Within WC, a neutral Al-on-Nb antisite in Al2AuNb (P4/mmm, tetragonal) (supercell size: 32 atoms, reference: pure elements) (remark: doubtful: it includes the strain energy of another functional's geometry) is found to have a ΔE_f of 1.79 eV.